crystal	symmetry	case	method	density of states within about 0.2 eV of the Fermi energy [states/eV per atom]
Sc₂FeSi₂(010) surface	C2/m, monoclinic	3.9 Å film	DFT (r2SCAN)	0.902
Au₂Cu₃Al₂	-	thin film exposing the (001) face, about 13 Å thick (on the ordered crystal's own axes)	HISS	0.309